Simulation summary

Task: estimate the r²SCAN+rVV10 result for FeTeSe [Pmn21].
Answer: total magnetic moment per atom 0.0 μ_B/atom